At the mBJ level, CdAlPSe (R3m) shows a hole effective mass (harmonic mean over directions) of 0.459 mₑ.
At the DFT (LDA) level, BeZnCd2Se4 (P-42m) shows a hole effective mass (harmonic mean over directions) of 0.238 mₑ.